AgZn2AlTe4 in I-42m, (110) surface
functional: r2SCAN+rVV10
surface energy: 0.44 J/m²

orthorhombic ordered W0.5Mo0.5C in #25, (011) face
functional: r²SCAN
surface energy: 3.72 J/m²

tetragonal Nb5GaSb2 in #140, (110) face
functional: r²SCAN
surface energy: 1.69 J/m²

cubic ordered InSb0.125As0.875 in #216, (331) face
functional: r²SCAN
surface energy: 0.68 J/m²

trigonal TiTeS in #156, (0001) face
functional: r2SCAN+rVV10
surface energy: 0.18 J/m²

AgZnGaTe3 in C2221, (310) surface
functional: r2SCAN+rVV10
surface energy: 0.41 J/m²

monoclinic Sc3Hf3N5 in #12, (010) face
functional: r²SCAN
surface energy: 1.57 J/m²

trigonal K2Mg2Si2O7 in #162, (10-10) face
functional: r²SCAN
surface energy: 0.83 J/m²